monoclinic ordered Ba2Mg0.5Cd0.5Bi2 (space group Cm); DFT-r2SCAN; ρ 6.243 g/cm3; mean NN distance 3.213 angstrom; unit cell dimension a 18.75 angstrom; b-axis lattice constant 5.020 angstrom; cell parameter along the c axis 8.599 angstrom; β angle of the conventional unit cell 90.06 °
Rh3MgIn2 (space group P-3m1); DFT-PBEsol; ρ 9.931 g/cm3; mean NN distance 2.708 angstrom; unit cell dimension a 4.464 angstrom; cell parameter along the c axis 5.451 angstrom; mean In–neighbor distance (8 nearest neighbors) 2.727 angstrom; mean Mg–neighbor distance (8 nearest neighbors) 2.740 angstrom
orthorhombic BeHgCdS3 (space group Imm2); DFT-r2SCAN; ρ 5.412 g/cm3; mean NN distance 2.356 angstrom; unit cell dimension a 3.827 angstrom; b-axis lattice constant 3.841 angstrom; cell parameter along the c axis 17.46 angstrom; mean S-site bond distance (CN = 4) 2.417 angstrom
Mg5ZrPd3Zn3 (space group Imm2); DFT-PBEsol; ρ 6.043 g/cm3; mean NN distance 2.751 angstrom; unit cell dimension a 4.550 angstrom; b-axis lattice constant 13.59 angstrom; cell parameter along the c axis 6.473 angstrom; mean Zr-site bond distance (CN = 8) 2.769 angstrom
triclinic As4S3O (space group P1); rVV10; ρ 3.760 g/cm3; mean NN distance 2.160 angstrom; unit cell dimension a 5.472 angstrom; b-axis lattice constant 5.498 angstrom; cell parameter along the c axis 6.627 angstrom; mean S–neighbor distance (2 nearest neighbors) 2.336 angstrom
orthorhombic TiWCN (space group Amm2); DFT-r2SCAN; ρ 10.51 g/cm3; mean NN distance 2.154 angstrom; unit cell dimension a 2.900 angstrom; b-axis lattice constant 5.574 angstrom; cell parameter along the c axis 10.08 angstrom; mean Ti-site bond distance (CN = 6) 2.201 angstrom
Ga3As2Sb (space group P3m1); DFT-r2SCAN; ρ 5.362 g/cm3; mean NN distance 2.484 angstrom; unit cell dimension a 4.124 angstrom; mean Ga-site bond distance (CN = 4) 2.527 angstrom
tetragonal Cu2CaSiSe4 (space group I-42m); DFT-HSE06; ρ 4.516 g/cm3; mean NN distance 2.400 angstrom; unit cell dimension a 6.172 angstrom; cell parameter along the c axis 9.870 angstrom; mean Ca-site bond distance (CN = 4) 2.876 angstrom
rhombohedral Sn2Zn3SeTe4 (space group R-3m); rVV10; ρ 6.267 g/cm3; mean NN distance 2.965 angstrom; unit cell dimension a 4.246 angstrom; cell parameter along the c axis 52.07 angstrom; mean Zn-site bond distance (CN = 3) 2.920 angstrom
tetragonal ordered In0.5Al0.5Ag3 (space group P4/mmm); DFT-r2SCAN; ρ 9.355 g/cm3; mean NN distance 2.867 angstrom; unit cell dimension a 5.928 angstrom; cell parameter along the c axis 3.985 angstrom; mean In-site bond distance (CN = 12) 2.950 angstrom
tetragonal Ca4In (space group I4/m); DFT-r2SCAN; ρ 2.466 g/cm3; mean NN distance 3.311 angstrom; mean In-site bond distance (CN = 8) 3.311 angstrom
tetragonal SnHg4Se5 (space group I-4); DFT-HSE06; ρ 7.030 g/cm3; mean NN distance 2.698 angstrom; unit cell dimension a 9.917 angstrom; cell parameter along the c axis 6.321 angstrom; mean Hg-site bond distance (CN = 4) 2.687 angstrom